DFT results

Task: estimate the r2SCAN with spin–orbit coupling result for orthorhombic CsSrRhF<sub>6</sub> (Imma, no. 74).
Answer: valence spin splitting 0.00 meV, valence spin splitting coefficient α 0.00 eV Å, conduction spin splitting 0.00 meV and conduction spin splitting coefficient α 0.00 eV Å

Q: What does r2SCAN with spin–orbit coupling give for trigonal CsPbBiCl<sub>6</sub> (P312, no. 149)?
A: The valence spin splitting is 4 meV, the conduction spin splitting is 18 meV and the conduction spin splitting coefficient α is 0.21 eV Å.

Task: estimate the r2SCAN with spin–orbit coupling result for orthorhombic SrSn<sub>2</sub>Se<sub>4</sub> (Pnma, no. 62).
Answer: valence spin splitting 0.00 meV, valence spin splitting coefficient α 0.00 eV Å, conduction spin splitting 0.00 meV and conduction spin splitting coefficient α 0.00 eV Å

Task: estimate the r2SCAN with spin–orbit coupling result for monoclinic C<sub>11</sub>H<sub>22</sub>INO<sub>2</sub> (P2<sub>1</sub>, no. 4).
Answer: valence spin splitting 13 meV, valence spin splitting coefficient α 0.08 eV Å and conduction spin splitting 0.00 meV

Task: estimate the r2SCAN with spin–orbit coupling result for C12H11CdCl2N5O3 (P-1).
Answer: valence spin splitting 0.00 meV, valence spin splitting coefficient α 0.00 eV Å, conduction spin splitting 0.00 meV and conduction spin splitting coefficient α 0.00 eV Å

Task: estimate the r2SCAN with spin–orbit coupling result for Rb3BeCl5 (I4/mcm).
Answer: valence spin splitting 0.00 meV, valence spin splitting coefficient α 0.00 eV Å, conduction spin splitting 0.00 meV and conduction spin splitting coefficient α 0.00 eV Å

Task: estimate the r2SCAN with spin–orbit coupling result for Sr2Ca2BiSbO (I4mm).
Answer: valence spin splitting 0.00 meV and conduction spin splitting 0.00 meV

Task: estimate the r2SCAN with spin–orbit coupling result for BaTe (P63/mmc).
Answer: valence spin splitting 0.00 meV, valence spin splitting coefficient α 0.00 eV Å, conduction spin splitting 0.00 meV and conduction spin splitting coefficient α 0.00 eV Å

Task: estimate the r2SCAN with spin–orbit coupling result for Bi3SbTe6 (P21/m).
Answer: valence spin splitting 0.00 meV, valence spin splitting coefficient α 0.00 eV Å, conduction spin splitting 0.00 meV and conduction spin splitting coefficient α 0.00 eV Å

Task: estimate the r2SCAN with spin–orbit coupling result for orthorhombic CaYAuTe<sub>3</sub> (Pnma, no. 62).
Answer: valence spin splitting 0.00 meV, valence spin splitting coefficient α 0.00 eV Å, conduction spin splitting 0.00 meV and conduction spin splitting coefficient α 0.00 eV Å

Q: What does r2SCAN with spin–orbit coupling give for trigonal KHgSbBr<sub>6</sub> (P312, no. 149)?
A: The valence spin splitting is 16 meV, the valence spin splitting coefficient α is 0.10 eV Å and the conduction spin splitting is 0.00 meV.

Q: What does r2SCAN with spin–orbit coupling give for monoclinic C<sub>3</sub>H<sub>9</sub>BF<sub>3</sub>P (P2<sub>1</sub>/m, no. 11)?
A: The valence spin splitting is 0.00 meV, the valence spin splitting coefficient α is 0.00 eV Å, the conduction spin splitting is 0.00 meV and the conduction spin splitting coefficient α is 0.00 eV Å.

Task: estimate the r2SCAN with spin–orbit coupling result for tetragonal NiPd<sub>3</sub>S<sub>4</sub> (P4<sub>2</sub>/m, no. 84).
Answer: valence spin splitting 0.00 meV, valence spin splitting coefficient α 0.00 eV Å, conduction spin splitting 0.00 meV and conduction spin splitting coefficient α 0.00 eV Å

Q: What does r2SCAN with spin–orbit coupling give for Na3TeO3F3 (R3)?
A: The valence spin splitting is 0.00 meV and the conduction spin splitting is 0.00 meV.

Q: What does r2SCAN with spin–orbit coupling give for monoclinic YAg<sub>2</sub>SbS<sub>4</sub> (P2/m, no. 10)?
A: The valence spin splitting is 0.00 meV, the valence spin splitting coefficient α is 0.00 eV Å, the conduction spin splitting is 0.00 meV and the conduction spin splitting coefficient α is 0.00 eV Å.

Q: What does r2SCAN with spin–orbit coupling give for monoclinic C<sub>4</sub>H<sub>14</sub>Cl<sub>4</sub>HgN<sub>2</sub> (P2<sub>1</sub>/c, no. 14)?
A: The valence spin splitting is 0.00 meV, the valence spin splitting coefficient α is 0.00 eV Å, the conduction spin splitting is 0.00 meV and the conduction spin splitting coefficient α is 0.00 eV Å.

Q: What does r2SCAN with spin–orbit coupling give for C18H8O2S2 (P21/c)?
A: The valence spin splitting is 0.00 meV, the valence spin splitting coefficient α is 0.00 eV Å, the conduction spin splitting is 0.00 meV and the conduction spin splitting coefficient α is 0.00 eV Å.

Q: What does r2SCAN with spin–orbit coupling give for trigonal YInMo<sub>2</sub>O<sub>8</sub> (P-3m1, no. 164)?
A: The valence spin splitting is 0.00 meV, the valence spin splitting coefficient α is 0.00 eV Å, the conduction spin splitting is 0.00 meV and the conduction spin splitting coefficient α is 0.00 eV Å.

Task: estimate the r2SCAN with spin–orbit coupling result for monoclinic BaGe<sub>2</sub>F<sub>6</sub> (C2/c, no. 15).
Answer: valence spin splitting 0.00 meV, valence spin splitting coefficient α 0.00 eV Å, conduction spin splitting 0.00 meV and conduction spin splitting coefficient α 0.00 eV Å

Q: What does r2SCAN with spin–orbit coupling give for petedunnite (CaZnSi<sub>2</sub>O<sub>6</sub>) (C2/c, no. 15)?
A: The valence spin splitting is 0.00 meV, the valence spin splitting coefficient α is 0.00 eV Å, the conduction spin splitting is 0.00 meV and the conduction spin splitting coefficient α is 0.00 eV Å.

Q: What does r2SCAN with spin–orbit coupling give for monoclinic Na<sub>2</sub>Tl<sub>2</sub>P<sub>2</sub>S<sub>6</sub> (C2/m, no. 12)?
A: The valence spin splitting is 0.00 meV, the valence spin splitting coefficient α is 0.00 eV Å, the conduction spin splitting is 0.00 meV and the conduction spin splitting coefficient α is 0.00 eV Å.

Q: What does r2SCAN with spin–orbit coupling give for cubic Sr<sub>2</sub>PdTiO<sub>6</sub> (Fm-3m, no. 225)?
A: The valence spin splitting is 0.00 meV, the valence spin splitting coefficient α is 0.00 eV Å, the conduction spin splitting is 0.00 meV and the conduction spin splitting coefficient α is 0.00 eV Å.

Task: estimate the r2SCAN with spin–orbit coupling result for trigonal Zr(HPO<sub>3</sub>)<sub>2</sub> (P-3, no. 147).
Answer: valence spin splitting 0.00 meV, valence spin splitting coefficient α 0.00 eV Å, conduction spin splitting 0.00 meV and conduction spin splitting coefficient α 0.00 eV Å

Q: What does r2SCAN with spin–orbit coupling give for RbBeH3 (P21/c)?
A: The valence spin splitting is 0.00 meV, the valence spin splitting coefficient α is 0.00 eV Å, the conduction spin splitting is 0.00 meV and the conduction spin splitting coefficient α is 0.00 eV Å.

Task: estimate the r2SCAN with spin–orbit coupling result for Ca5CrN5 (C2/m).
Answer: valence spin splitting 0.00 meV, valence spin splitting coefficient α 0.00 eV Å, conduction spin splitting 0.00 meV and conduction spin splitting coefficient α 0.00 eV Å

Task: estimate the r2SCAN with spin–orbit coupling result for BaSe2 (Cm).
Answer: valence spin splitting 0.00 meV, valence spin splitting coefficient α 0.13 eV Å, conduction spin splitting 0.00 meV and conduction spin splitting coefficient α 0.06 eV Å

Q: What does r2SCAN with spin–orbit coupling give for C5H5NICl (P-1)?
A: The valence spin splitting is 0.00 meV, the valence spin splitting coefficient α is 0.00 eV Å, the conduction spin splitting is 0.00 meV and the conduction spin splitting coefficient α is 0.00 eV Å.

Q: What does r2SCAN with spin–orbit coupling give for CsLiTlCl3 (P21/m)?
A: The valence spin splitting is 0.00 meV, the valence spin splitting coefficient α is 0.00 eV Å, the conduction spin splitting is 0.00 meV and the conduction spin splitting coefficient α is 0.00 eV Å.

Q: What does r2SCAN with spin–orbit coupling give for CH4N3Rb (Pnma)?
A: The valence spin splitting is 0.00 meV, the valence spin splitting coefficient α is 0.00 eV Å, the conduction spin splitting is 0.00 meV and the conduction spin splitting coefficient α is 0.00 eV Å.

Task: estimate the r2SCAN with spin–orbit coupling result for triclinic (C<sub>4</sub>H<sub>4</sub>N<sub>2</sub>)(C<sub>4</sub>H<sub>4</sub>O<sub>4</sub>) (P-1, no. 2).
Answer: valence spin splitting 0.00 meV, valence spin splitting coefficient α 0.00 eV Å, conduction spin splitting 0.00 meV and conduction spin splitting coefficient α 0.00 eV Å

Q: What does r2SCAN with spin–orbit coupling give for LiTlSeO4 (P63)?
A: The valence spin splitting is 0.00 meV, the conduction spin splitting is 0.00 meV and the conduction spin splitting coefficient α is 0.11 eV Å.

Q: What does r2SCAN with spin–orbit coupling give for rhombohedral Y<sub>2</sub>O<sub>3</sub> (R-3c, no. 167)?
A: The valence spin splitting is 0.00 meV, the valence spin splitting coefficient α is 0.00 eV Å, the conduction spin splitting is 0.00 meV and the conduction spin splitting coefficient α is 0.00 eV Å.